PbSn2SSe2 (space group #156), Bi_Pb center, 1 out of 4
functional: PET-OMat-S (machine-learned potential)
substitutional energy: 0.8 eV

HfZrTiN3 (space group #156), Mo_Hf center, 1 out of 4
functional: r2SCAN meta-GGA
remark: doubtful: it includes the strain energy of another functional's geometry
substitutional energy: 3.0 eV

MgInAl2Si2 (space group #31), Sn_Si center (next to 4 Al, 2 In and 3 Mg), 1 out of 8
functional: MACE-MPA-0 (machine-learned potential)
substitutional energy: 0.1 eV

Ti2NBr (space group #187), O_N center, ε_biaxial = -1%, strain plane (0001) in the ordered-cell basis, doping level 1/9
functional: GGA-PBEsol
substitutional energy: -1.6 eV

SrGaAlTe4 (space group #23), La_Sr center, 1 out of 4
functional: PET-OMat-S (machine-learned potential)
substitutional energy: 0.1 eV

ZrVC2 (space group P4/mmm), B substituting for C (next to 4 V and 2 Zr), 1 in 16
functional: GGA-PBE
remark: doubtful: it includes the strain energy of another functional's geometry
substitutional energy: -0.1 eV

CdZn5O6 (space group Pmm2), Cu substituting for Zn (site 1 of 3), 1 in 10
functional: GGA-PBE
substitutional energy: 2.4 eV

Si6GeSn5 (space group P3m1), Sb substituting for Sn (site 5 of 5), 1 in 15
functional: GGA-PBE
remark: doubtful
substitutional energy: 0.5 eV

PaIr3 (space group #123), Ag_Ir center (site 2 of 2), +2.4% (001) epitaxial strain, dopant fraction 1/24
functional: r2SCAN meta-GGA
remark: doubtful
substitutional energy: 1.4 eV

HfSiC2 (space group R3m), As substituting for C (next to 1 Hf and 3 Si), 1 in 14
functional: SevenNet-l3i5 (machine-learned potential)
substitutional energy: -1.5 eV

NdBi2O4Br (space group #123), Ge_Bi center, 1 out of 8
functional: SevenNet-0 (machine-learned potential)
substitutional energy: 0.7 eV

SnSi2Ge3 (space group #3), Al_Si center (site 1 of 3), 1 out of 8
functional: GGA-PBEsol
remark: doubtful
substitutional energy: 0.1 eV

ordered Si2.5Ge1.5C (space group #8), Sb_Ge center (site 2 of 3), 1 out of 9
functional: PET-MAD-S 1.6 (machine-learned potential)
substitutional energy: 1.3 eV

In3GaTeSe3 (space group #156), Br_Te center, 1 out of 4
functional: PBE+D3(BJ)
substitutional energy: -0.3 eV

wurtzite aluminium nitride (space group #186), Ga_Al center, 1 out of 24
functional: r2SCAN meta-GGA
substitutional energy: 2.1 eV

ThIr (space group #63), Cd_Ir center, 1 out of 12
functional: PET-OMat-S (machine-learned potential)
substitutional energy: 1.9 eV

ordered CdS0.5Se0.5 (space group #123), I_S center, 1 out of 8
functional: PET-OMAD-S (machine-learned potential)
substitutional energy: 0.1 eV

YInN2 (space group P4/mmm), Zr substituting for In, 1 in 8
functional: PET-MAD-S 1.6 (machine-learned potential)
substitutional energy: -4.7 eV

CdZnSeTe (space group #160), As_Se center, 1 out of 7
functional: MACE-MPA-0 (machine-learned potential)
substitutional energy: 1.3 eV

ordered W0.5Mo0.5Se2 (space group #2), Bi_Mo center, 1 out of 4
functional: MACE-MPA-0+D3(BJ) (machine-learned potential)
substitutional energy: 4.3 eV

Au2PbP2 (space group Cmcm), Cd substituting for Au (2-fold site), 1 in 12
functional: GGA-PBEsol
substitutional energy: 0.5 eV

Pb3ZrTi2O9 (space group #35), Al_Ti center, 1 out of 4
functional: MACE-MPA-0 (machine-learned potential)
substitutional energy: 2.0 eV

LaYAl2O6 (space group #155), Hf_La center, 1 out of 4
functional: SevenNet-l3i5 (machine-learned potential)
substitutional energy: 2.6 eV

alpha-ThSi2-type strontium disilicide, Ba_Sr center, 1 out of 10
functional: rSCAN
remark: doubtful: it includes the strain energy of another functional's geometry
substitutional energy: 0.2 eV

Nb (space group I4/mmm), Zr substituting for Nb, under +1.5% of biaxial strain in the (001) plane, 1 in 32
functional: PET-OMat-S (machine-learned potential)
substitutional energy: 0.3 eV

PtSSe (space group #164), vanadium substitutional on Pt, 1 out of 8
functional: DFT-LDA
remark: doubtful: it includes the strain energy of another functional's geometry
substitutional energy: -0.4 eV

IrCoCu2Al4 (space group #35), Fe_Co center, 1 out of 4
functional: RPBE
remark: doubtful: it includes the strain energy of another functional's geometry
substitutional energy: 0.4 eV

GaAl5As6 (space group #25), Se_As center (site 3 of 4), 1 out of 24
functional: GGA-PBEsol
remark: doubtful
substitutional energy: 0.2 eV

TlGaSeTe (space group #160), Br_Te center, 1 out of 7
functional: PBEsol+D3
remark: doubtful: it includes the strain energy of another functional's geometry
substitutional energy: -0.1 eV

caesium peroxide (space group #71), S_O center, 1 out of 16
functional: GGA-PBEsol
substitutional energy: 0.1 eV

NbSnS2 (space group #194), As_Sn center, 1 out of 8
functional: PET-OMAD-S (machine-learned potential)
substitutional energy: 0.6 eV

LaAuAl3 (space group #107), Pd_Au center, 1 out of 5
functional: GGA-PBE
substitutional energy: -0.2 eV